Aluminum replacing gold at the intrinsic stacking fault on the (111) plane in gold [Fm$\bar{3}$m] was studied in r2SCAN (VASP), where its Q$_{Bader}$(Al), site nearest the fault plane equals 1.8 e, its closest aluminum–gold contact at the position nearest the plane of the fault equals 2.867 angstrom, its off-center displacement of Al at the site closest to the fault plane equals 0.01 angstrom, its aluminum Bader net charge away from the fault (bulk-like site) equals 1.8 e, its shortest Al–Au bond length far from the fault equals 2.865 angstrom and its Al off-site displacement (far from the fault plane) equals 0.00 angstrom.
A surface Al atom (bonded to 3 O, and to N of the adsorbate; 0.7 Å below the adsorbate-free surface's top heavy atom) beside intact adsorbed NH on amorphous Al$_2$O$_3$ surface with OH at an areal density of 7.2 nm⁻² (adsorbed at an areal density of 0.90/nm²) was studied in r2SCAN on r2SCAN+rVV10 geometries (remark: one small patch, and a learned potential made the glass; the surface is metastable, as it has a lower form; at best metastable, as a reacted form is lower; a bond of the surface opens), where its Bader atomic charge q(Al) in the electronic ground state equals 2.47 e and its final-state Bader charge of Al, including the core-hole charge equals 2.92 e.